First-principles data

Sn4Rh in No. 141 by DFT-r2SCAN => enthalpy of formation -0.15 eV/atom
Ti2ZnSe4 in No. 227 by DFT-r2SCAN => enthalpy of formation -1.18 eV/atom
Pt3K2S4 in No. 166 by DFT-HSE06 => enthalpy of formation -0.86 eV/atom
Li2GeO3 in No. 2 by DFT-r2SCAN => enthalpy of formation -2.11 eV/atom
RuSi2P4 in No. 1 by DFT-r2SCAN => enthalpy of formation -0.45 eV/atom
Cu2RbCl3 in No. 63 by DFT-HSE06 => enthalpy of formation -1.14 eV/atom
MnBiBa2O6 in No. 225 by DFT-r2SCAN => enthalpy of formation -2.24 eV/atom
Ta2SrBa3O9 in No. 176 by DFT-r2SCAN => enthalpy of formation -3.27 eV/atom
KNbB2O6 in Pmn21 by DFT-r2SCAN => enthalpy of formation -2.69 eV/atom
Ru2SiAs in No. 31 by DFT-r2SCAN => enthalpy of formation -0.46 eV/atom
Tl3Mg2F7 in I4/mmm by DFT-r2SCAN => enthalpy of formation -2.74 eV/atom
Zr2O3 in No. 115 by DFT-PBE => enthalpy of formation -3.08 eV/atom
CrSc2MnO6 in No. 14 by DFT-r2SCAN => enthalpy of formation -3.03 eV/atom
RhYB in No. 194 by DFT-r2SCAN => enthalpy of formation -0.67 eV/atom
PdF3 in No. 148 by DFT-HSE06 => enthalpy of formation -1.37 eV/atom; vs experiment: formation enthalpy = -967.4 kJ/mol for Pd2F6 (298.15 K, fluorine bomb calorimetry)
IrMn4Cu3O12 in No. 1 by DFT-r2SCAN => enthalpy of formation -1.45 eV/atom